First-principles data

| Formula | Symmetry | Case | Functional | Formation energy [eV] |
|---|---|---|---|---|
| AlIn5N5As | P1 | neutral In vacancy (V(In)) (site 3 of 5), 24-atom supercell, referenced to the pure elements | MACE-MPA-0 (machine-learned potential) | 3.8 |